ZrSn2GeO8 [No. 82] | PBEsol0 (remark: doubtful: the cell is unstable against strain in DFT) | elastic stiffness c11: 326.9 GPa | elastic stiffness c12: 269.1 GPa | elastic stiffness c13: 145.9 GPa | elastic stiffness c33: 320.5 GPa | elastic stiffness c44: 27.05 GPa
LaTi2In3 [No. 123] | HSE06 (remark: doubtful: it includes the strain energy of another functional's geometry) | ΔEf: -0.3 eV atom⁻¹